With r2SCAN+SOC, we obtain for rhombohedral BaMgAuZn (11-20) [R3m] (4.7 Å thick film) an E_surf of 0.67 J m⁻².
With DFT (r2SCAN), we obtain for a neutral tellurium vacancy (Vac_Te) (next to 2 Cr, 1 In and 1 V) in rhombohedral InCr3VTe8 [R3m] (calculated in a cell of 26 atoms) a density of states within about 0.4 eV of the Fermi energy of 0.356 states/eV per atom, a spin polarization near the Fermi level of 54.17 %, a total spin moment per cell of 20.15 μB and a maximum site-projected spin moment of 3.367 μB.
Calculations on tetragonal SrCuGa6 [P4/mmm] with SevenNet-l3i5 (machine-learned potential) yield a V/N of 19.7 Å³/atom.
Calculations on the (100) surface of TaNb2Si2 [P4/mbm] (6.7 Å film) with DFT (r2SCAN) yield an E_surf of 2.70 J m⁻².
With r2SCAN+rVV10, we obtain for a neutral chromium vacancy (VCr) in tetragonal Nb2Cr [I4/mmm] (Cr-rich environment, 27 atoms per supercell) a ΔE_f of 1.60 eV.
With DFT (r2SCAN), we obtain for orthorhombic Cd2SeTe (100) [Pmn21] (8.9 Å thick film) a conduction band minimum below the vacuum level of 3.97 eV.
Calculations on a two-dimensional crystal of monoclinic TiMoSe4 [Cm] (2 monolayers) with r2SCAN+D3(BJ)-ATM yield a work function φ of 5.83 eV.
With DFT (LDA), we obtain for cubic W4Ta7Mo5 [P-43m] a reflectance R at λ = 589 nm of 55.97 %, an index of refraction n for 589 nm light of 3.286, an extinction coefficient at 589 nm of 3.389 and an extinction coefficient at 193 nm of 3.143.
Calculations on tetragonal Cs2PbCl2Br2 [I4/mmm] with HISS+SOC yield an effective mass of electrons of 0.32 m_0.
Calculations on indium replacing zinc (InZn) (next to 2 Se and 2 Te) in orthorhombic Zn4SSe2Te [Amm2] (1 out of 16) with DFT (r2SCAN) yield a unit-cell parameter a of 4.073 angstrom, a b lattice parameter of 8.181 angstrom, a c-axis lattice parameter of 11.52 angstrom, an average distance from the dopant site to its 4 nearest neighbors of 2.671 angstrom and a relative change in volume per atom of 2.821 %.
Calculations on antimony replacing selenium (SbSe) (site 2 of 2) in orthorhombic selenium monosulfide [P212121] (1 out of 16) with vdW-DF2 yield a total spin moment per cell of 0.998 μB and a maximum site-projected spin moment of 0.256 μB.
Calculations on hexagonal Ta4ZnGaC2 [P-6m2] with TM yield a density of states within about 0.4 eV of the Fermi energy of 0.365 states/eV per atom.
Calculations on orthorhombic CaZn2AlSn [F222] with DFT (r2SCAN) yield a ρ_calc of 5.064 g cm⁻³, a ⟨d_NN⟩ of 2.690 angstrom, an average distance between Al and its 8 nearest neighbours of 2.853 angstrom and an average distance between Sn and its 8 nearest neighbours of 2.853 angstrom.
Calculations on cubic YAl [Pm-3m] with hybrid DFT (HSE06) (remark: doubtful) yield a density of states within about 0.4 eV of the Fermi energy of 0.293 states/eV per atom.
Calculations on monoclinic Cu3Sc2InO6 [C2/m] with DD-RSH-CAM yield a calculated bandgap of 3.96 eV.
Calculations on Ta4CoIr3Ge4 [R3m] with MACE-MPA-0 (machine-learned potential) yield a heat of formation of -0.28 eV/atom.